When Ce2Ni3Si5 [Ibam] is calculated with DFT-r2SCAN, the K0 is 128 GPa.
When cubic Ir3Cr [Pm-3m] is calculated with DFT-r2SCAN, the K0 is 315 GPa.
We ran DFT-r2SCAN on InGaSnO5 [P2/m] and found that its K0 is 157 GPa.
We ran r2SCAN+U on monoclinic Ti4Cr2Ba2O13 [C2/m] and found that its K0 is 142 GPa.